GGA-PBEsol run on Pb1 S1 Sn1 Te1 [P21/m, no. 11] finished: GH = 28.37 GPa, VRH Young's modulus = 71.43 GPa, VRH Poisson's ratio = 0.259, aggregate compressional wave velocity VP = 3.495 km/s, polycrystalline shear wave velocity = 1.993 km/s, Debye temperature from elastic constants = 216.6 K
MACE-MPA-0 (machine-learned potential) run on Ca3 Cu7 Zn2 [R-3m, no. 166] finished: GH = 25.74 GPa, VRH Young's modulus = 68.10 GPa, C11 = 93.47 GPa, C12 = 47.32 GPa, C13 = 45.18 GPa, C33 = 117.6 GPa
MACE-MPA-0 (machine-learned potential) run on La3Zn2CdGa9 [F222] finished: GH = 34.99 GPa, VRH Young's modulus = 89.33 GPa, largest normal-mode wavenumber at the simulation cell's Brillouin-zone center = 232.8 cm⁻¹, ΔE_mix vs. I-4m2 LaZnGa3 and I-4m2 LaCdGa3 = 0.870 meV atom⁻¹, VRH Poisson's ratio = 0.276, aggregate compressional wave velocity VP = 4.061 km/s
HSE06 hybrid DFT run on In2AlGa3P4As2 [C2] finished: GH = 44.04 GPa, VRH Young's modulus = 110.8 GPa, ΔE_mix vs. Imm2 InAl2P2As and Imm2 InGa2P2As = -1.493 meV atom⁻¹, VRH Poisson's ratio = 0.258, empirically estimated Vickers hardness = 6.651 GPa, aggregate compressional wave velocity VP = 5.500 km/s
r2SCAN meta-GGA run on Fe1 K1 S3 [R-3m, no. 166] finished: GH = 15.65 GPa, VRH Young's modulus = 41.34 GPa, C11 = 98.16 GPa, C12 = 54.60 GPa, C13 = 18.57 GPa, C33 = 34.00 GPa
MACE-MPA-0 (machine-learned potential) run on Mg1 Pd3 Sc1 Y1 [I4/mmm, no. 139] finished: GH = 28.55 GPa, VRH Young's modulus = 77.41 GPa, largest normal-mode wavenumber at the simulation cell's Brillouin-zone center = 264.5 cm⁻¹, ΔE_mix vs. P4/mmm MgSc2Pd3 and P4/mmm MgY2Pd3 = 15.49 meV atom⁻¹, VRH Poisson's ratio = 0.355, aggregate compressional wave velocity VP = 4.257 km/s
MACE-MPA-0 (machine-learned potential) run on Ag1 Br1 Cl5 K1 Re1 [P1, no. 1] finished: GH = 2.73 GPa, VRH Young's modulus = 7.58 GPa, largest normal-mode wavenumber at the simulation cell's Brillouin-zone center = 314.3 cm⁻¹, ΔE_mix vs. P312 KAgReCl6 and P312 KAgReBr6 = 1.120 meV atom⁻¹, VRH Poisson's ratio = 0.386, aggregate compressional wave velocity VP = 2.067 km/s
SevenNet-l3i5 (machine-learned potential) run on Mo6 P4 Zr1 [P-6m2, no. 187] finished: GH = 67.82 GPa, VRH Young's modulus = 184.4 GPa, C11 = 291.9 GPa, C12 = 184.5 GPa, C13 = 184.4 GPa, C33 = 276.4 GPa